Task: estimate the DFT-r2SCAN result for the Σ7(321)[-111] symmetric tilt GB of CsCl-type RuAl with Ru replacing Al (solute concentration per unit boundary area: 1.0 nm⁻²) (remark: not checked against measurements).
Answer: most-stable-site segregation energy, bulk RuAl same-site reference, negative when bound -0.30 eV

Task: estimate the harmonic transition-state theory on RPBE//rev-vdW-DF2 result for the PtF6* → PtF5* + F* step on the Si-terminated PtSi(011) slab (axes b < a < c) (remark: it probably has a faster way to split; further bonds break past the saddle).
Answer: log10 k_fwd (s⁻¹) at 200 °C 13.0, log10 k_fwd (s⁻¹) at 300 °C 13.1, log10 k_fwd (s⁻¹) at 400 °C 13.1, log10 of the reverse reaction rate per site in s⁻¹ at unit coverages and 300 °C -7.8 and log10 γ at 300 °C, γ = reaction probability per gas-surface collision 0.0

Q: What does rev-vdW-DF2 give for CCHCHC on Rh(111)?
A: The adsorbate net charge from Bader charge analysis is -0.60 e, the work function change upon adsorption at one adsorbate per 1.01 nm² is -0.47 eV and the upper end of the adsorbate's harmonic vibrational spectrum is 3074 cm-1.

Task: estimate the rev-vdW-DF2 result for Mo(CO)5 adsorbed on Si-terminated tetragonal MoSi2(112).
Answer: adsorbate net charge from Bader charge analysis -0.17 e, work function change upon adsorption at one adsorbate per 1.65 nm² 0.27 eV and upper end of the adsorbate's harmonic vibrational spectrum 2035 cm-1

Task: estimate the DFT-r2SCAN result for Cu_Sc in C-type scandium(III) oxide (substitutional site 8a, coordination number 6 with O ligands, mean bond length at the site 2.12 Å) (remark: the spin is unsure).
Answer: unpaired-electron count n_unp at a net charge of +2 0.0, unpaired-electron count n_unp at a net charge of +1 1, unpaired-electron count n_unp at a net charge of 0 2, unpaired-electron count n_unp at a net charge of -1 1, unpaired-electron count n_unp at a net charge of -2 0.0 and m_loc(Cu), q = +1, PAW-sphere projection 0.45 Bohr magnetons

Q: What does r²SCAN on r²SCAN+rVV10 geometries give for a free-standing (110) film of 11 cation layers cut from zinc blende (F-43m) ZnO (pristine surface, indexed using lattice parameters 4.5, 4.5 and 4.5 Å) (remark: not checked against measurements)?
A: The surface formation energy (mean of both faces) is 1.2 J/m^2, the total energy with respect to the bulk wurtzite structure (space group P63mc) is 209.1 meV per cation, the energy of the crystal that it was cut from relative to the bulk wurtzite (P63mc) phase is 17.6 meV per cation and the abs. face-to-face vacuum-level offset is 0.01 eV.

Task: estimate the ωB97M-V//ωB97X-D3(BJ) result for gaseous Zn(NH2)2 (name: diamidozinc) (remark: not checked against measurements).
Answer: ionization energy without geometry relaxation 9.29 eV and adiabatic ionisation energy 8.81 eV

Q: What does RPBE//rev-vdW-DF2 give for the reaction AlH(iPr-amd)* → AlH* + iPr-amd* on Co(0001) (iPr-amd: N,N'-diisopropylacetamidinate) (remark: this method puts whole depositions too far uphill)?
A: The reaction energy for separately adsorbed reactants and products is -0.50 eV.

Task: estimate the LAK on r²SCAN geometries result for an O atom (bonded to 1 In and 2 Zn; 2.14 Å from the defect) at interstitial H (charge +1; as a hydroxyl; nearest metals Zn at 2.5 Å, Ga at 2.5 Å, In at 2.6 Å, Zn at 2.6 Å and In at 2.9 Å) in amorphous InGaZnO4 (remark: such values missed their lab check; a learned potential made the glass; includes a lasting rearrangement of the glass).
Answer: ¹⁷O QCC (C_Q) 4.39 MHz

Q: What does DFT-PBEsol give for TaC(001)/m-HfO2(001)/TaC(001) stack with an interstitial N (at interface 1, 2.0 Å away from the last atomic plane of the electrode, 7.5×10¹³ cm⁻²) (remark: one site in one model; the defect moves or rebonds away from this site; another form of the defect shifts it differently; only its sign was checked against measurements)?
A: The ΔΦ_e, positive for increasing effective work function is 0.36 eV.

Q: What does optB88-vdW//rev-vdW-DF2 give for the reaction SiN(C(CH3)(NCH3))(CH3)* → Me-amd* + Si* on Si-terminated NiSi2(111) (Me-amd: N,N'-dimethylacetamidinate) (remark: not checked against measurements)?
A: The reaction energy for separately adsorbed reactants and products is -0.40 eV.

Q: What does scalar-relativistic r²SCAN give for the Mo + Ta system (two neutral atoms in free space) (lowest electronic state found, unrestricted calculation)?
A: The N↑ − N↓ at 1.4 Å separation is 1, the N↑ − N↓ at 1.5 Å separation is 1, the N↑ − N↓ at 1.6 Å separation is 1 and the N↑ − N↓ at 1.8 Å separation is 1.